compound & space group & system & theory & remark & result \\
\hline
amorphous Ga-Zn mixed oxide with a molar Ga-to-Zn ratio of 1:5 & - & Ga atom (bonded to 4 O; 3.52 Å from the defect) at interstitial H (charge -1; as a hydroxyl; nearest metals Zn at 2.3 Å, Zn at 2.5 Å, Zn at 2.8 Å, Zn at 3.0 Å and Zn at 3.4 Å) & r2SCAN & such values missed their lab check; a learned potential made the glass; metals trap two of the electrons, and in HSE06 such forms are almost never as stable as charge +1; includes a lasting rearrangement of the glass & ⁷¹Ga quadrupole coupling constant (C_Q) 14.2 MHz; quadrupolar asymmetry 0.35 \\
β-ZrF₄(100) plus one ZrF₄ formula unit & - & reaction Zr* + F* + iPrOH(g) → Zr(OiPr)* + HF(g) at the added Zr atom (originally bonded to 6 F), 1.54 nm² supercell & r2SCAN+rVV10 & not checked against measurements & reaction energy of ligand uptake -0.07 eV \\
alpha-quartz GeO₂ & - & vacancy-mediated carbon diffusion on the oxygen sublattice, path: the lowest for long-range travel, charge 0 & r2SCAN & not checked against measurements & migration energy 2.63 eV \\
transition state in the aqueous cleavage of the Si-Si bond of Si(SiH3)(OH)2-SiH3 (a cluster model of silicon) by HF & - & no further explicit waters, etchant at 1 mol/L, direct path with no adduct; at this point: Si-F forms, Si-Si breaks and H transfer & ωB97M-V/SMD//B3LYP-D4 & - & Si-Si Wiberg bond order (bond to the leaving group) 0.38; charge of the central Si in Knizia's intrinsic atomic orbital scheme 1.30 e; net atomic charge of the leaving Si from IAO population analysis 0.50 e; Wiberg bond index of the forming Si–F bond 0.13 \\
HfO2 & Pca21 & La on Hf's site next to Y on Hf's site, charge -1, spin 1/2, about C1 symmetry, nucleus: La with 8 O at 2.29 to 3.08 Å, part of the defect, 2.29 Å from the atom with the most spin & PBEsol on HSE06 geometries & this charge is never the stable one; the electron may be partly the host's own & atomic spin population (Voronoi partitioning) 0.038 electrons \\
Mn-decorated Σ3(110) twist GB in bcc-Mo & - & substitutional solute on the Mo site, 4.75 atoms nm⁻² & LDA + Landauer transport & the same calculation in r2SCAN missed its lab check on pure metals' clean boundaries; the functionals differ widely on the added resistance; what a magnetic solute adds depends strongly on the functional; may not be converged & change in specific resistance relative to the clean grain boundary 0.078 fΩ m²; specific resistance 0.806 fΩ m²; mean electron reflectance 49.4 %; ballistic Landauer conductance per unit area 0.6135 ×10¹⁵ S/m² \\
amorphous InGaZnO_x (In/Ga/Zn molar ratio 3/1/2) & - & Ga atom (bonded to 4 O; to 5 O without the defect; 2.70 Å from the defect) at an O vacancy with one H 2.8 Å away (charge -1; as H on metal; the missing O was bonded to 1 In, 1 Ga and 2 Zn; the metals nearest to the vacant site are Ga at 1.5 Å, In at 1.8 Å, Zn at 2.7 Å, Zn at 2.9 Å and Zn at 3.0 Å) & r2SCAN & such values missed their lab check; a learned potential made the glass; it may ionize in a larger cell; metals trap two of the electrons, and in HSE06 such forms are almost never as stable as charge +1 & ⁷¹Ga quadrupole coupling constant (C_Q) 20.6 MHz; quadrupolar asymmetry 0.34 \\
Zn-W co-doped m-Hf₀.₅Zr₀.₅O₂ (P21/c), 6.25 cat% Zn and 6.25 cat% W & - & cell and ions relaxed to zero stress, single Hf₁₄Zr₁₄Zn₂W₂O₆₄ SQS cell & PBEsol & not checked against measurements & smallest pseudocubic lattice constant 5.100 Å; intermediate axis length of the pseudocubic unit cell 5.174 Å; largest of the three pseudocubic cell lengths 5.268 Å \\
cubic diamond (C) & - & substitutional gold, charge -1, spin 1, about C3v symmetry, nucleus: C with 4 C at 1.47 to 1.56 Å, 2.66 Å from the atom with the most spin, mean of 3 alike & HSE06 & - & ¹³C hyperfine A-tensor eigenvalue closest to zero -7.38 MHz; ¹³C hyperfine tensor eigenvalue with the second-largest absolute value -8.06 MHz; principal ¹³C hyperfine coupling constant of largest magnitude -8.73 MHz; core contribution to A_iso(¹³C) 0.94 MHz \\
SiH₃CH₃ on C₆H₆-covered C54 TiSi₂(111) (Si-terminated, initially 1.7 C₆H₆/nm²) & - & supercell area of 1.82 nm² & optB88-vdW//rev-vdW-DF2 & the same calculation in rev-vdW-DF2 missed its lab check on clean surfaces; an adsorbed state may be short-lived & binding energy to the surface (negative if bound) -0.45 eV \\
solid Ga₂(C₃H₇S)₆ (SMILES of C₃H₇S: CC(C)[S-]) & - & molecular crystal, space group P1̄, Z = 1 per primitive cell, hypothetical packing taken from the Al analogue, ordered model of a disordered crystal & r2SCAN-D4//rev-vdW-DF2 & the same calculation in rev-vdW-DF2 missed its lab check on differences between like compounds; melting and decomposition are ignored; this method overstates metal-organics' vapor pressures, on average over tenfold & log10 VP (Pa, 25 °C) -4.3; log10 VP (Pa, 125 °C) 1.7; log10 VP (Pa, 175 °C) 3.7; log10 VP (Pa, 225 °C) 5.3; temperature giving 1 Torr saturation vapor pressure over the solid 407 K \\
Al₂Cu & I4/mcm & random distribution of P on the Al sublattice, Al-site fraction 18%, overall site fraction 11.9/100, no phonons, direction-averaged & PBEsol + Kubo-Greenwood & many defects may have changed form on relaxing; not fully relaxed & ρ_res 61.1 μΩ·cm; specific residual resistivity of the defects ρ_0/c 5.1 μΩ cm per % of sites \\
gas-phase dissociative ionization e⁻ + LaCl2(OSiMe3) → LaCl2⁺ + OSiMe3 + 2 e⁻ & - & - & PBE0-D3(BJ)//ωB97X-D3(BJ) & not checked against measurements & thermochemical onset at 0 K 11.50 eV \\
Zn₂SnO₄ (P₄₁₂₂) containing 7.7×10²⁰ cm⁻³ substitutional H on O sites (1.56% site fraction) & - & neutral dopants in a periodic supercell, site with 3 Zn and 1 Sn neighbours, lattice fixed at the undoped host's r2SCAN values, site symmetry 1, without spin-orbit coupling & LAK on r2SCAN geometries & the same calculation in HSE06 missed its lab check & conduction-electron optical mass m_opt 0.474 m₀; unscreened plasma frequency 1.50 eV \\
amorphous Ga-Zn mixed oxide with a molar Ga-to-Zn ratio of 2:1 & - & Zn atom (bonded to 4 O; 2.79 Å from the defect) at interstitial H (charge -1; as a hydroxyl; nearest metals Ga at 2.4 Å, Ga at 2.4 Å, Ga at 2.7 Å, Zn at 2.8 Å and Ga at 3.1 Å) & HSE06 on r2SCAN geometries & such values missed their lab check; a learned potential made the glass; metals trap two of the electrons; includes a lasting rearrangement of the glass & ⁶⁷Zn NQCC (C_Q) 30.8 MHz \\
reaction Rh(acac)(cod)* → Rh(CH3C(O)CHC(CH2)O)(cod)* + H* on Rh(211) & - & acac: acetylacetonate, cod: 1,5-cyclooctadiene & optB88-vdW//rev-vdW-DF2 & this method puts whole depositions too far uphill & reaction energy E_rxn, non-interacting separate adsorbates -0.46 eV \\